SiO₂ on a Si(001) substrate (model #2), Si dangling bond (backed by three Si, a model of the Pb1 centre) near the interface, 1.1 Å into the Si from interface 2, total charge 0, reaction: Si• + HF → Si-F + H by HISS + transition-state theory with a kT/h prefactor (remark: one path at one site in one model; the released atom ends up bonded, not free; an end point may not be fully relaxed; the products have a lower arrangement; not checked against measurements) -> zero-point-corrected log10 of the reverse reaction rate in s⁻¹ at 125 °C -6.2, zero-point-corrected log10 of the reverse reaction rate in s⁻¹ at 400 °C 1.8